1. ZnGeS3, two-dimensional (2D) nanosheet: PBE+D3(BJ) (remark: doubtful) work function 6.62 eV
2. TaW3 (Fm-3m), (110) surface, 4.5 Å film: DFT-LDA work function 4.79 eV
3. θ-TaN (P-6m2), (11-20) surface, 7.4 Å film: GGA-PBE work function 4.42 eV; vs measured: TaN (phase not stated): work function = 4.3 eV (film, approximate, gate metal)
4. HfVN2 (P-6m2), (11-20) surface, 7.1 Å film: DFT-LDA work function 2.83 eV
5. MoPt2-type VNi$_{2}$, (010) surface plane, 7.1 Å film: GGA-PBE work function 4.49 eV
6. L10 NiFe (#123), (110) surface plane, 8.7 Å film: r2SCAN meta-GGA work function 4.61 eV
7. SrAl$_{2}$Si$_{2}$ (#164), (11-20) surface plane, 6.3 Å film: GGA-PBE (remark: doubtful) work function 3.46 eV
8. HfTi$_{3}$ (#194), (0001) surface plane, 9.3 Å film: GGA-PBEsol work function 4.48 eV
9. rock-salt ZrN (Fm-3m), (001) surface, 13.7 Å film: GGA-PBEsol work function 2.35 eV; vs measured: ZrN (Fm-3m): work function = 3.9 eV
10. Hf2Ti2CN3 (R-3m), (11-20) surface, 4.7 Å film: optB88-vdW work function 3.75 eV
11. MoRu (#187), (11-20) surface plane, 6.8 Å film: r2SCAN+SOC work function 4.13 eV
12. PdSeS (#14), (001) surface plane, 11.4 Å film: GGA-PBEsol work function 5.06 eV